Calculated properties

bare W(110), reaction HfCl4 → HfCl3* + Cl* at a full inhibitor layer of butanethiol (bound by BuSH → C4H9* + S* + ½ H2; 2.7 per nm²), 1.48 nm² cell; r2SCAN+rVV10 (remark: the inhibitors move aside, over an unknown barrier); d(Hf–Cl) of the reacting pair at the TS: 3.63 Å; d(Cl–W) of the reacting pair at the TS: 2.48 Å